[r2SCAN on HSE06 geometries] monoclinic HfO2 (space group P21/c), Al on Hf's site next to F on O's site, charge +1, spin 1/2, on the O site with 3 Hf at a mean 2.08 Å, about C1 symmetry, nucleus: Hf with 7 O at 2.02 to 2.28 Å, 2.12 Å from the atom with the most spin (remark: a lower, rearranged state exists; the isotropic part lacks core polarization): isotropic component of the ¹⁷⁷Hf hyperfine tensor = -20.5 MHz, ¹⁷⁷Hf anisotropic hyperfine parameter b (A∥ = a + 2b) = -0.82 MHz